- MgZrSn intermetallic, (001) slab, film thickness ~8 Å, plane indexed on the ordered lattice: TM work function 4.23 eV
- hexagonal Cu5Al intermetallic (P-62m), (10-10) facet, t_film = 7.6 Å: PBEsol work function 4.64 eV
- monoclinic niobium tungsten sulfide Nb2WS6 (C2/m), isolated sheet, layer count 1: rVV10 work function 5.68 eV
- tetragonal Ti3Ta2Ru4Co intermetallic (P4mm), (110) facet, t_film = 4.3 Å: r2SCAN work function 4.34 eV
- Ti2RuSi2, (100) film, about 9 Å thick (on the ordered crystal's own axes), with Ta for the outermost Ti: PBEsol work function 4.45 eV
- tetragonal WCr intermetallic (P4/nmm), (001) facet, t_film = 12.0 Å: HSE12s work function 4.25 eV
- cubic SrTl3 intermetallic (Pm-3m), (111) facet, t_film = 14.1 Å: HSE06 work function 3.26 eV
- (110)-oriented monoclinic Ni3Se4Te2 surface (C2/m), t_film = 14.4 Å: r2SCAN work function 5.32 eV